compound	space group	case	theory	calculated energy band gap [eV]
Cs$_{2}$Pd$_{2}$PtSe$_{4}$	Fmmm, #69	ε$_{biax}$ = +1.5% in the (010) plane	rev-vdW-DF2	0.98